Computed values

When MgZnCuInS<sub>4</sub> (space group No. 82) is calculated with r2SCAN, the mean electronic relative permittivity is 5.954 and the long-wavelength refractive index (mean over directions) is 2.440. We ran N12 on BaCa<sub>2</sub>SrTaNbO<sub>9</sub> (space group No. 156) and found that its mean electronic relative permittivity is 3.778, its long-wavelength refractive index (mean over directions) is 1.944 and its birefringence (extraordinary less ordinary index) is -0.189. When Na<sub>2</sub>CdGeSe<sub>4</sub> (space group No. 82) is calculated with r2SCAN+D3(BJ)-ATM, the mean electronic relative permittivity is 4.862, the long-wavelength refractive index (mean over directions) is 2.205 and the birefringence (extraordinary less ordinary index) is 0.029. When ordered In<sub>0.75</sub>Ga<sub>0.25</sub>Se<sub>0.5</sub>S<sub>0.5</sub> (space group No. 160) is calculated with r2SCAN+D3(BJ)-ATM (remark: doubtful), the mean electronic relative permittivity is 6.580 and the long-wavelength refractive index (mean over directions) is 2.565.